{"compound": "tetragonal B2Ba2N6Pb3Sr", "space_group": "I4mm, #107", "method": "r²SCAN", "remark": "doubtful: the cell and its end members may not have kept one structure", "alloy formation enthalpy from the P4/mmm parent compounds Sr2BaBN3 and Pb2BaBN3 [meV/atom]": -37.73}